Calculated properties

With r2SCAN+rVV10 with HSE06 band edges, we obtain for Mg on Al's site in InAl4Sb5 in Imm2 (site 4d at 0 0.2 0.0, in the growth that favours it most) a defect formation energy at the valence band maximum (q = 0) of 0.82 eV and a defect formation energy at the valence band maximum (q = -1) of 0.85 eV.